DFT results

| Compound | Symmetry | Case | Method | Remark | Result |
|---|---|---|---|---|---|
| In$_3$GaSe$_4$Te$_4$ | P1, triclinic | - | BLYP | - | conduction-band effective mass 0.20 m_0 |
| Ta4CN3 | P-6m2 | - | r²SCAN+SOC | - | mean atomic volume 10.9 Å3/atom |
| TiNi5 | - | (010) film, about 10 Å thick, with Pd for the outermost Ni | r²SCAN | - | E$_{vac}$ − E$_F$ 4.61 eV |
| Cu4Al | P-3m1 | - | vdW-DF3-opt1 | - | mean density of states in a window of roughly ±0.2 eV centred on E$_F$ 0.322 states/eV per atom |
| TiPdNiGa(110) | F-43m, cubic | 8.5-Å-thick slab | r²SCAN | - | mean distance to the closest neighbouring atom 2.520 Å; distance between the top and bottom atomic planes of the slab 6.436 Å; shortest nearest-neighbor distance 2.429 Å |
| Fe3O4 | Amm2 | - | r²SCAN | - | lattice parameter a 9.841 Å; b 2.781 Å; length of lattice vector c 9.833 Å |
| Ca$_3$In$_3$Sn$_2$(001) | Cmcm, orthorhombic | 16.3-Å-thick slab | GGA-PBEsol | - | γ$_{surf}$ 0.60 J m⁻² |
| CeCoSb$_2$(100) | P4/nmm, tetragonal | 6.5-Å-thick slab | r²SCAN | doubtful | calculated energy gap 0.00 eV |
| Ir$_2$PtNiAl$_4$(110) | P4mm, tetragonal | 8.3-Å-thick slab | r²SCAN | - | mean distance to the closest neighbouring atom 2.510 Å; distance between the top and bottom atomic planes of the slab 6.622 Å; shortest nearest-neighbor distance 2.386 Å |
| In4P3Sb | P1 | Al substituting for In (site 1 of 8), 1 in 16 | HSE | - | calculated width of the largest electronic gap close to E$_F$ 0.406 eV; calculated energy gap between occupied and unoccupied states 0.406 eV |
| ScRhGaAl$_4$ | P4/mmm, tetragonal | neutral Al vacancy ($\mathrm{V_{Al}}$), vs. pure elements, 28 atoms/cell | HSE | doubtful: it includes the strain energy of another functional's geometry | formation energy 1.96 eV |
| Ga2AlN2As | P3m1 | - | GGA-PBEsol | - | elastic stiffness constant C$_{33}$ 213.5 GPa; elastic stiffness constant C$_{44}$ 44.99 GPa; ν$_H$ 0.313 |